| Crystal | Space group | System | lab value | Functional | Remark | Bulk modulus B [GPa] |
|---|---|---|---|---|---|---|
| CrWMn2O8 | Amm2, No. 38 | superlattice, 1/1 stacking | - | MACE-MPA-0 (machine-learned potential) | - | 44 |
| CoRuCuAl2 | Pmn21, No. 31 | superlattice, 2/2 stacking | - | PET-OMat-S (machine-learned potential) | - | 166 |
| PdCuTe2Se2 | P2/m, No. 10 | superlattice, 1/1 stacking | - | DFT (PBEsol) | - | 79 |
| Sc4CoZnGa2 | R-3m, No. 166 | - | - | SevenNet-0 (machine-learned potential) | - | 84 |
| Sr3Pb3Sn2O2 | R-3m, No. 166 | superlattice, 1/1 stacking | - | HISS | - | 53 |
| Co4Fe2AlGa | P4/mmm | 1 + 1 superlattice | - | DFT (PBEsol) | - | 213 |
| LaAlTeSe | Pm, No. 6 | superlattice, 3/3 stacking | - | PET-OMAD-S (machine-learned potential) | - | 52 |
| Fe2PtPdSi2 | P4mm, No. 99 | - | - | PET-OMat-S (machine-learned potential) | - | 183 |
| Ti2CrWMn2 | P4mm, No. 99 | superlattice, 1/1 stacking | - | HSE06 hybrid DFT | - | 230 |
| wurtzite indium phosphide | P63mc, No. 186 | - | InP (zincblende, F-43m): bulk modulus = 72.3 GPa | DFT-LDA | - | 72 |
| Sc6AsPS4 | Pmmm, No. 47 | superlattice, 1/1 stacking | - | PET-OMat-S (machine-learned potential) | - | 94 |
| Ag2SnAsP | P2/m, No. 10 | superlattice, 1/1 stacking | - | SevenNet-0 (machine-learned potential) | - | 55 |
| Pt4NiCu3 | P4/mmm, No. 123 | - | - | EAM (force field) | - | 199 |
| cubic calcium metagermanate perovskite | - | - | CaGeO3 (perovskite, Pnma): bulk modulus = 198 GPa | AFQMC | - | 205 |
| Rb2SrCaAsP | Pm | 2 + 2 superlattice | - | PET-OMat-S (machine-learned potential) | - | 20 |
| MnRhCoGa | F-43m | - | - | DFT (PBEsol) | - | 215 |
| Ti2NbMo3 | C2/m, No. 12 | - | - | PET-MAD-S 1.6 (machine-learned potential) | - | 149 |
| NiPtAl4 | P4/mmm, No. 123 | superlattice, 1/1 stacking | - | r2SCAN meta-GGA | - | 131 |
| BaSrAg4Al2 | C2/m, No. 12 | superlattice, 2/2 stacking | - | PET-OMat-S (machine-learned potential) | - | 36 |
| Yb2PdPtSb2 | P-4m2 | 1 + 1 superlattice | - | SevenNet-l3i5 (machine-learned potential) | - | 75 |
| Ti2TaWMo2Co2 | Pmm2 | 1 + 1 superlattice | - | EAM (force field) | doubtful: it relaxed to a cell whose proportions differ from the given one's by over 8% | 173 |
| VMn2 | I4/mmm, No. 139 | - | - | PET-OMat-S (machine-learned potential) | - | 192 |
| Li2MnCl4 | Cmmm, No. 65 | - | - | r2SCAN meta-GGA | - | 26 |
| Hg5ZnSe2Te4 | P3m1, No. 156 | - | - | SevenNet-0 (machine-learned potential) | - | 36 |